Calculated properties

Q: What does r²SCAN+rVV10 give for a C atom (in C3H7O; bonded to 3 H and C; one of 2 alike) of reacted iPrOH (split into C3H7O (on Ta) and H (on Ta)) on bare θ-TaN(0001), ending in Ta (coverage = 1.12/nm2) (remark: the surface is metastable, as it has a lower form; other products may be lower)?
A: The C-H bond distance is 1.09 Å, the C–C bond length is 1.51 Å and the vertical offset Δz from the highest non-H atom of the pre-adsorption surface is 3.4 Å.

Q: What does r²SCAN+rVV10 give for a C atom (bonded to H and 2 O) of intact adsorbed HCOOH on HfO2 (amorphous, 6.7 surface F per nm²) (coverage = 0.84/nm2) (remark: one small patch, and a learned potential made the glass; the surface is metastable, as it has a lower form; at best metastable, as a reacted form is lower; a bond of the surface opens)?
A: The C-H bond distance is 1.09 Å, the shortest C–O bond length is 1.25 Å, the maximum C–O bond length is 1.27 Å and the vertical offset Δz from the highest non-H atom of the pre-adsorption surface is -0.7 Å.

Task: estimate the r²SCAN+rVV10 result for a C atom (in C2H6N; bonded to 3 H and N; one of 4 alike) of the adsorbed product of the step Ti(NMe2)3* → Ti(NMe2)2* + NMe2* (earlier: Ti(NMe2)4 dissociates at its bond to NMe2) on bare Cu(111) surface (coverage = 1.14/nm2) (remark: the product may have lower forms).
Answer: C-H bond distance 1.10 Å, C-N bond distance 1.46 Å and vertical offset Δz from the highest non-H atom of the pre-adsorption surface 2.7 Å

Q: What does r²SCAN+rVV10 give for a C atom (in a molecule with no bond to the surface; bonded to H and 2 C; one of 5 alike) of intact adsorbed SiPh(OMe)3 on β-Si3N4(0001) with 6.0 NH2 and 6.0 NH per nm² (coverage 0.67 per nm²)?
A: The C-H bond distance is 1.08 Å, the C–C bond length is 1.39 Å and the vertical offset Δz from the highest non-H atom of the pre-adsorption surface is 4.1 Å.

Q: What does r²SCAN+rVV10 give for a C atom (bonded to 3 H and C; one of 2 alike) of intact adsorbed AlMe2(OiPr) on clean (-111)-oriented monoclinic ZrO2 surface (coverage = 0.75/nm2)?
A: The C-H bond distance is 1.09 Å, the C–C bond length is 1.52 Å and the vertical offset Δz from the highest non-H atom of the pre-adsorption surface is 2.3 Å.

Task: estimate the r²SCAN+rVV10 result for a C atom (in C2H6Al; bonded to 3 H and Al; one of 2 alike) of the adsorbed product of the step O-H* + AlMe3 → O-AlMe2* + CH4 on hydroxylated hexagonal La2O3(0001), with 10.0 OH per nm² (coverage 0.83 per nm²) (remark: one of several forms of this termination; the surface is metastable, as it has a lower form; the product may have lower forms).
Answer: C-H bond distance 1.10 Å, C-Al bond distance 1.99 Å and vertical offset Δz from the highest non-H atom of the pre-adsorption surface 2.3 Å

Q: What does r²SCAN+rVV10 give for a C atom (bonded to 3 H and C; 2.6 Å above the adsorbate-free surface's top heavy atom; one of 2 alike) of intact adsorbed SiH2(NEt2)2 on Ru(0001) slab with an ordered (2×2) overlayer of O adatoms in threefold hcp positions (¼ monolayer) (coverage = 0.57/nm2) (remark: partly dissociated, with a bond stretched by over 18%; at best metastable, as a reacted form is lower; a bond of the surface opens)?
A: The C-H bond distance is 1.09 Å and the C–C bond length is 1.52 Å.

Task: estimate the r²SCAN+rVV10 result for a C atom (bonded to H and 2 C, and to Ga of the surface) of intact adsorbed MgCp2 on clean (110) surface of GaAs (coverage = 0.74/nm2) (remark: partly dissociated, with a bond stretched by over 18%).
Answer: C-H bond distance 1.09 Å, C–C bond length 1.44 Å, C–Ga bond length to the surface 2.18 Å and vertical offset Δz from the highest non-H atom of the pre-adsorption surface 1.6 Å

Q: What does r²SCAN+rVV10 give for a C atom (in a molecule with no bond to the surface; bonded to 2 H, O and C) of intact adsorbed BuOH on TMS-functionalized α-cristobalite SiO2(101) with 2.4 O-TMS and 2.4 OH per nm² (coverage = 0.61/nm2) (remark: one of several forms of this termination)?
A: The C-H bond distance is 1.10 Å, the C-O bond distance is 1.44 Å, the C–C bond length is 1.52 Å and the vertical offset Δz from the highest non-H atom of the pre-adsorption surface is -1.2 Å.

Q: What does r²SCAN+rVV10 give for a C atom (in C2H5OZn; bonded to 2 H, O and C) of the adsorbed product of the step O-ZnEt* + H2O2 → O-Zn(OEt)* + H2O (earlier: ZnEt2 binds at O-H and loses Et as C2H6) on hydroxylated wurtzite ZnO(0001) (5.6 bridging OH/nm²) (coverage = 0.92/nm2) (remark: the slab has an unscreened polarization field; the product may have lower forms)?
A: The C-H bond distance is 1.10 Å, the C-O bond distance is 1.41 Å, the C–C bond length is 1.51 Å and the vertical offset Δz from the highest non-H atom of the pre-adsorption surface is 1.4 Å.

Q: What does r²SCAN+rVV10 give for a C atom (bonded to H and 2 C, and to 3 W of the surface) of intact adsorbed ZrCp(NMe2)3 on bare W(110) surface (coverage = 0.88/nm2) (remark: partly dissociated, with a bond stretched by over 18%)?
A: The C-H bond distance is 1.11 Å, the d_min(C–C) is 1.49 Å, the longest C–C bond length is 1.52 Å, the smallest r(C–W) to a substrate atom is 2.39 Å, the C-W bond length to surface (max) is 2.60 Å and the vertical offset Δz from the highest non-H atom of the pre-adsorption surface is 1.8 Å.

Task: estimate the r²SCAN+rVV10 result for a C atom (bonded to H, N and 2 C; one of 2 alike) of intact adsorbed SiH3(NiPr2) on clean anatase-TiO2(101) slab (coverage = 0.86/nm2).
Answer: C-H bond distance 1.09 Å, C-N bond distance 1.48 Å, d_min(C–C) 1.52 Å, longest C–C bond length 1.53 Å and vertical offset Δz from the highest non-H atom of the pre-adsorption surface 3.8 Å

Q: What does r²SCAN+rVV10 give for a C atom (in C2H6Ga; bonded to 3 H and Ga; one of 2 alike) of the adsorbed product of the step Ge-H* + GaMe3 → Ge-GaMe2* + CH4 on H/Ge(100)-(2×1) (1 ML, one H per dimer atom) (coverage = 0.78/nm2) (remark: the product may have lower forms)?
A: The C-H bond distance is 1.09 Å, the C-Ga bond distance is 1.96 Å and the vertical offset Δz from the highest non-H atom of the pre-adsorption surface is 2.6 Å.